rVV10 predicts that ordered Sn₀.₇₅Ge₀.₂₅O [P1] has a mean atomic volume of 19 Å³/atom.